1. aqueous-phase scission of the silicon–nitrogen bond in Si(NH2)3-N(CH3)SiH3 (a molecular model for SiCN) by H3PO4, extra explicit waters: 3, etchant: 1 M, mechanism: associative: LC-ωPBE-D3(BJ)/SMD//B3LYP-D4 (remark: this method missed its lab check; the change with temperature is unreliable; probably overstates the barrier, as another protonated group would leave first; ωB97M-V's Si-N barriers are far below those from measured etch rates) log10 of the Eyring rate per bond in s⁻¹ (80 °C, 1 mol/L of etchant) 3.8, log10 of the Eyring rate per bond in s⁻¹ (160 °C, 1 mol/L of etchant) 5.3
2. W–N bond scission by HF(aq) in the WO2(OH)-NHWO2OH cluster model of an oxidized W nitride surface, microsolvated by 3 extra waters, 1 mol/L etchant, metal binds the entering ligand first: ωB97M-V/C-PCM//B3LYP-D4 (remark: this method missed its lab check; the change with temperature is unreliable; the metal has fewer neighbors than in many solids, so may react far more easily than its film; the metal may hold too few waters; ωB97M-V's barriers on metals are below measured ones; forms with a further bridge, which can be much lower, were left out) log10 of the Eyring rate per bond in s⁻¹ (80 °C, 1 mol/L of etchant) 12.9
3. the aqueous cleavage of the Si-O bond of Si(OSiH3)F2-OSiH3 (a cluster model of SiO2) by water, no further explicit waters, etchant at 1 mol/L, direct path with no adduct: DLPNO-CCSD(T)/CBS//B3LYP-D4 plus ωB97M-V/SMD solvation (remark: this method missed its lab check; the change with temperature is unreliable) log10 of the Eyring rate per bond in s⁻¹ (80 °C, in pure water) -8.6, log10 of the Eyring rate per bond in s⁻¹ (160 °C, in pure water) -5.6
4. the aqueous cleavage of the Si-N bond of Si(NHSiH3)2(NH2)-NHSiH3 (a cluster model of silicon nitride) by HF, 3 further explicit waters, etchant at 1 mol/L, associative path: PBE0-D3(BJ)/SMD//B3LYP-D4 (remark: this method missed its lab check; the change with temperature is unreliable; probably overstates the barrier, as another protonated group would leave first; ωB97M-V's Si-N barriers are far below those from measured etch rates) log10 of the Eyring rate per bond in s⁻¹ (80 °C, 1 mol/L of etchant) 2.9
5. the aqueous cleavage of the Si-N bond of Si(NH2)3-NH2 (a cluster model of silicon nitride) by F⁻, 6 further explicit waters, etchant at 1 mol/L, associative path: ωB97M-V/C-PCM//B3LYP-D4 (remark: this method missed its lab check; the change with temperature is unreliable; ωB97M-V's Si-N barriers are far below those from measured etch rates) log10 of the Eyring rate per bond in s⁻¹ (80 °C, 1 mol/L of etchant) 2.4
6. HF2⁻ attack on a ScCl2(H2O)-OSc(OH)2(H2O) cluster representing Sc2O3 with Sc–O bond rupture in aqueous medium, microsolvated by 3 extra waters, 1 mol/L etchant, metal binds the entering ligand first: PBE0-D3(BJ)/SMD//B3LYP-D4 (remark: this method missed its lab check; the change with temperature is unreliable; the metal has fewer neighbors than in many solids, so may react far more easily than its film; the metal may hold too few waters; ωB97M-V's barriers on metals are below measured ones; forms with a further bridge, which can be much lower, were left out) log10 of the Eyring rate per bond in s⁻¹ (80 °C, 1 mol/L of etchant) 6.1
7. wet-etch step in which HF and H3O⁺ in water jointly break the Si-O bond of the SiO2 cluster model Si(OH)3-OSi(OSiH3)3, with 3 extra water molecules treated explicitly, 1 mol L⁻¹ preassembled etchant, via an associative pathway: PBE0-D3(BJ)/SMD//B3LYP-D4 (remark: this method missed its lab check; the change with temperature is unreliable) log10 of the Eyring rate per bond in s⁻¹ (80 °C, 1 mol/L of preassociated etchant) 1.8
8. hydrolytic Si–N bond cleavage in the silicon nitride model cluster Si(OH)3–N(SiH3)2 by water with CH₃COOH assistance in the aqueous phase, extra explicit waters: 3, etchant: 1 M, mechanism: associative: LC-ωPBE-D3(BJ)/SMD//B3LYP-D4 (remark: this method missed its lab check; the change with temperature is unreliable; ωB97M-V's Si-N barriers are far below those from measured etch rates) log10 of the Eyring rate per bond in s⁻¹ (80 °C, 1 mol/L of etchant) -0.5
9. the aqueous cleavage of the Si-O bond of Si(OH)3-OSi(OH)3 (a cluster model of SiO2) by H3PO4, 3 further explicit waters, etchant at 1 mol/L, associative path: ωB97M-V/C-PCM//B3LYP-D4 (remark: this method missed its lab check) log10 of the Eyring rate per bond in s⁻¹ (25 °C, 1 mol/L of etchant) 0.1
10. the aqueous cleavage of the Si-O bond of Si(CH3)2(OH)-OH (a cluster model of a low-k organosilicate) by OH⁻, 3 further explicit waters, etchant at 1 mol/L, associative path: DLPNO-CCSD(T)/CBS//B3LYP-D4 plus ωB97M-V/SMD solvation (remark: this method missed its lab check; the change with temperature is unreliable) log10 of the Eyring rate per bond in s⁻¹ (80 °C, 1 mol/L of etchant) 1.6
11. H2O2/F⁻ oxidation of the Si-H bond in the SiGe cluster model SiH(GeH3)2-H, in water, stepwise oxidation mechanism, with 3 additional explicit waters, etchant as a preformed complex at 1 M: ωB97M-V/C-PCM//B3LYP-D4 (remark: this method missed its lab check; the change with temperature is unreliable) log10 of the Eyring rate per bond in s⁻¹ (80 °C, 1 mol/L of preassociated etchant) -7.0
12. aqueous-phase scission of the aluminum–oxygen bond in AlF2(H2O)-OAl(OH)2(H2O) (a molecular model for Al2O3) by HF, microsolvated by 3 extra waters, 1 mol/L etchant, metal binds the entering ligand first: PBE0-D3(BJ)/SMD//B3LYP-D4 (remark: this method missed its lab check; the change with temperature is unreliable; the metal has fewer neighbors than in many solids, so may react far more easily than its film; the metal may hold too few waters; ωB97M-V's barriers on metals are below measured ones; forms with a further bridge, which can be much lower, were left out) log10 of the Eyring rate per bond in s⁻¹ (80 °C, 1 mol/L of etchant) 7.8
13. Si-H bond oxidation by H2O2 with NH3 in aqueous solution, SiH2(GeH3)-H cluster model of SiGe, stepwise oxidation mechanism, with 3 additional explicit waters, etchant as a preformed complex at 1 M: r2SCAN-D4/SMD//B3LYP-D4 (remark: this method missed its lab check; the change with temperature is unreliable) log10 of the Eyring rate per bond in s⁻¹ (80 °C, 1 mol/L of preassociated etchant) 1.7
14. aqueous cleavage of the Si-N bond of Si(SiH3)2(NH2)-NHSiH3 (a cluster model of silicon-rich nitride) by water, 3 additional explicit water molecules, pure water, associative mechanism: r2SCAN-D4/SMD//B3LYP-D4 (remark: this method missed its lab check; the change with temperature is unreliable; ωB97M-V's Si-N barriers are far below those from measured etch rates) log10 of the Eyring rate per bond in s⁻¹ (80 °C, in pure water) 2.0, log10 of the Eyring rate per bond in s⁻¹ (160 °C, in pure water) 2.4
15. splitting of the Si–N linkage of Si(OH)F2-NHSiH3 (a molecular model of silicon nitride) by a pair of HF molecules in aqueous media, with 3 extra water molecules treated explicitly, 1 mol L⁻¹ preassembled etchant, via an associative pathway: PBE0-D3(BJ)/SMD//B3LYP-D4 (remark: this method missed its lab check; the change with temperature is unreliable; ωB97M-V's Si-N barriers are far below those from measured etch rates) log10 of the Eyring rate per bond in s⁻¹ (80 °C, 1 mol/L of preassociated etchant) 5.2
16. Si-N cleavage reaction in silicon nitride wet etching by aqueous HF2⁻ (model cluster SiF3-N(SiH3)2), 1 further explicit water, etchant at 1 mol/L, associative path: r2SCAN-D4/SMD//B3LYP-D4 (remark: this method missed its lab check; the change with temperature is unreliable; with so few waters the barrier may be far off; ωB97M-V's Si-N barriers are far below those from measured etch rates) log10 of the Eyring rate per bond in s⁻¹ (80 °C, 1 mol/L of etchant) 6.2